Na$_{3}$Cu$_{2}$FeO$_{6}$ in C2/m by r2SCAN+U -> largest atomic magnetic moment 4.01 μB, volume magnetization μ$_{0M}$ 0.00 T, energy of the lowest non-ferromagnetic order relative to the ferromagnetic state -2 meV per magnetic atom
HoPO$_{4}$ in I4$_{1}$/amd by DFT (r2SCAN) -> ion-clamped dielectric constant (r²SCAN) 3.11
Y$_{2}$Si in Cmcm, (132) face by DFT (r2SCAN) -> vacuum work function 3.0 eV
Sr$_{7}$Al$_{12}$WO$_{24}$Se$_{2}$ in Cm by DFT (r2SCAN) -> frequency of the lowest Γ-point optical mode 28 1/cm, ω$_{max}$(Γ) without LO-TO splitting 972 1/cm
CdZnGe2P4 in I-4, Al on Ge's site by the study of a defect (r2SCAN, against HSE06's band edges) -> ΔE$_{f}$ of the defect at midgap under optimal growth conditions for its formation 0.03 eV, formation energy of the defect on its preferred site (Fermi level at midgap, most favourable chemical potentials) 0.03 eV
La$_{4}$PdCu$_{3}$ in Pmm2 by DFT (r2SCAN) -> formation enthalpy -0.3 eV per atom
Lu3Sb5O12 in I-43m, (310) surface by DFT (r2SCAN) (remark: may be polar) -> E$_{surf}$ 0.9 J m⁻²
Zr$_{2}$TaB$_{6}$ in P6/mmm by DFT (r2SCAN) -> theoretical density 8.03 g cm⁻³, signed distance to the hull of all other phases (positive above) 13 meV per atom, cohesive energy 7.22 eV per atom, total DOS at the Fermi energy 0.20 per eV per atom